hydroxylated α-cristobalite SiO2(101) (single silanols, 4.9 OH/nm²), reaction O-H* + SiH2Me2 → O-SiHMe2* + H2 (first ligand exchange), 1.63 nm² supercell by transition-state theory on r2SCAN+rVV10 (remark: this method missed its lab check on barriers) -> log10 of the rate of crossing the barrier in s⁻¹ (from the gas at 1 Torr, per free site, 100 °C) -14.5, log10 of the rate of crossing the barrier in s⁻¹ (from the gas at 1 Torr, per free site, 200 °C) -11.2, log10 of the rate of crossing the barrier in s⁻¹ (from the gas at 1 Torr, per free site, 300 °C) -9.0, log10 of the rate of crossing the barrier in s⁻¹ (from the gas at 1 Torr, per free site, 400 °C) -7.4, log10 of the rate constant of crossing the barrier in s⁻¹ (from the adsorbed state, 100 °C) -8.3, log10 of the rate constant of crossing the barrier in s⁻¹ (from the adsorbed state, 200 °C) -4.0